Simulation summary

Crystal & System & Functional & Remark & Infrared intensity I$_⊥$ (per cell, field perpendicular to the surface plane) [km/mol] \\
\hline
α-cristobalite SiO2(101) with 4.9 single silanols per nm² & band of the symmetric C-H stretch of CH3 bonded to N (6 modes per cell) at the reacting site after the step Zn-O-H* + Hf(NMe2)4 → Zn-O-Hf(NMe2)3* + HNMe2 (earlier: ZnMe2 binds at O-H and loses Me as CH4, then H2O replaces the grafted group's Me with OH, releasing CH4), 1.6 nm² cell & r2SCAN+rVV10 & not checked against measurements; the product may have lower forms & 150 \\